clean (0001) surface of hexagonal La2O3, Ru atom (bonded to 4 O, and to O of the surface) of intact adsorbed RuO4, coverage 0.83 per nm²
functional: r2SCAN+rVV10
minimum Ru–O bond length: 1.70 angstrom
longest Ru–O bond length: 1.73 angstrom
r(Ru_ads–O_surf): 2.13 angstrom
vertical offset Δz from the highest non-H atom of the pre-adsorption surface: 2.2 angstrom

clean (110)-oriented GaAs surface, Ru atom (bonded to 4 O, and to As of the surface) of intact adsorbed RuO4, coverage 0.74 per nm²
functional: r2SCAN+rVV10
remark: partly dissociated, with a bond stretched by over 18%; a bond of the surface opens
minimum Ru–O bond length: 1.65 angstrom
longest Ru–O bond length: 2.01 angstrom
r(Ru_ads–As_surf): 2.60 angstrom
vertical offset Δz from the highest non-H atom of the pre-adsorption surface: 1.2 angstrom